Calculated properties

With DFT-HSE06, we obtain for Ag2ZnSiTe4 (I-42m) a ΔEf of -0.27 eV/atom.
With DFT-PBEsol, we obtain for tetragonal In3PAs2 (I4/mmm) a ΔEf of -0.04 eV/atom.
Calculations on AlPOSe3 (P1) with RPA@r2SCAN yield a ΔEf of -0.97 eV/atom.
Calculations on Cd3Y6Al2In (Immm) with DFT (LDA) (remark: doubtful: it includes the strain energy of another functional's geometry) yield a ΔEf of -0.43 eV/atom.
With PET-OMat-S (machine-learned potential), we obtain for hexagonal scandium nickel gallium silicide Sc3NiGa3Si2 (P-62m) a ΔEf of -0.68 eV/atom.
Calculations on Pb5SSe3Te (I4mm) with SOGGA yield a ΔEf of -0.45 eV/atom.
Calculations on monoclinic intermetallic TaIr5 (C2/m) with MACE-MPA-0 (machine-learned potential) yield a ΔEf of -0.36 eV/atom.
Calculations on tetragonal intermetallic LaPt2Sn2 (I4/mmm) with DFT-r2SCAN yield a ΔEf of -0.92 eV/atom.
With PET-OMAD-S (machine-learned potential), we obtain for L12 ZrRh3 a ΔEf of -0.71 eV/atom.
Calculations on orthorhombic CuAgGa4As2S4 (C222) with DFT-HSE06 yield a ΔEf of -0.57 eV/atom.
Calculations on CsLi3Cl4 (Cmmm) with r2SCAN+D3(BJ) yield a ΔEf of -1.98 eV/atom.
Calculations on monoclinic rhodium copper telluride RhCuTe4 (P2/m) with DFT-PBEsol yield a ΔEf of -0.24 eV/atom.